DFT results

Crystal, Space group, Case, Functional, Remark, Solution energy (against bulk Li and bulk V) [eV]
VN (vanadium mononitride), #187, Li_V defect, optB86b-vdW on r2SCAN geometries, not checked against measurements, 3.00